Computed values

Within r²SCAN, 1/2[1-10](111) slip in PbS (Fm-3m, no. 225) (remark: not checked against measurements; the crystal is soft or unstable, so it depends on the cell's height) is found to have a γus (normal relaxation only) of 514 mJ/m², a fractional slip displacement at the energy maximum, relaxed only along the plane normal of 0.5 and an ideal shear strength (atoms relaxed only normal to the slip plane) of 4.08 GPa. 1/2[1-10](111) slip in Ge (Fd-3m, no. 227) (shuffle-type slip, 10×10²⁰ e⁻/cm³ of free carriers) was studied in LDA on r2SCAN geometries (remark: not checked against measurements), where its unstable stacking-fault energy, also relaxed sideways equals 892 mJ/m². 1/3[1-100](0001) slip in Ru (P6_3/mmc, no. 194) (3% compressive strain normal to the plane, including the work done against the constant normal stress) was studied in LDA on r2SCAN geometries (remark: not checked against measurements), where its γus (normal relaxation only) equals 1311 mJ/m² and its generalised stacking fault energy at complete slip, with relaxation restricted to the normal direction equals 849 mJ/m². Within RPBE on r2SCAN geometries, slip by 1/2[1-11] on (110) in CoAl (Pm-3m) (remark: not checked against measurements) is found to have an unstable stacking-fault energy, also relaxed sideways of 1139 mJ/m². Within PBEsol on r2SCAN geometries, slip by 1/2[110] on (001) in Au (Fm-3m) (remark: not checked against measurements) is found to have a γus (normal relaxation only) of 358 mJ/m². 1/2[1-10](110) slip in CdS (F-43m, no. 216) was studied in HSE06 on r2SCAN geometries (remark: not checked against measurements), where its unstable stacking-fault energy, also relaxed sideways equals 714 mJ/m². 1/3[2-1-10](0001) slip in ZnS (P6_3mc, no. 186) (shuffle set) was studied in r²SCAN (remark: not checked against measurements), where its γus (normal relaxation only) equals 977 mJ/m², its fractional slip displacement at the energy maximum, relaxed only along the plane normal equals 0.5 and its ideal shear strength (atoms relaxed only normal to the slip plane) equals 8.63 GPa. 1/2[1-10](111) slip in GaP (F-43m, no. 216) (shuffle plane, p-type with a carrier density of 2×10²⁰ cm⁻³) was studied in r²SCAN (remark: not checked against measurements), where its γus (normal relaxation only) equals 1578 mJ/m², its fractional slip displacement at the energy maximum, relaxed only along the plane normal equals 0.5 and its ideal shear strength (atoms relaxed only normal to the slip plane) equals 13.76 GPa. Within r²SCAN, 1/3[1-100](0001) slip in CdSe (P6_3mc, no. 186) (slip between the closely spaced atomic planes (glide set)) (remark: not checked against measurements) is found to have a γus (normal relaxation only) of 579 mJ/m², a fractional slip displacement at the energy maximum, relaxed only along the plane normal of 0.5, an ideal shear strength (atoms relaxed only normal to the slip plane) of 7.68 GPa and a generalised stacking fault energy at complete slip, with relaxation restricted to the normal direction of 5.6 mJ/m². Slip by 1/3[1-100] on (0001) in InN (P63mc) (in the glide set) was studied in PBEsol on r2SCAN geometries (remark: not checked against measurements), where its γus (normal relaxation only) equals 1395 mJ/m² and its generalised stacking fault energy at complete slip, with relaxation restricted to the normal direction equals 70.2 mJ/m². 1/3[2-1-10](0001) slip in Mg (P6_3/mmc, no. 194) was studied in r²SCAN (remark: not checked against measurements), where its unstable stacking-fault energy, also relaxed sideways equals 113 mJ/m² and its normalised shear displacement at the peak of the γ-line, relaxed laterally and along the normal equals 0.72. Within LDA on r2SCAN geometries, slip by [001] on (100) in RuAl (Pm-3m) (remark: not checked against measurements) is found to have a γus (normal relaxation only) of 2047 mJ/m².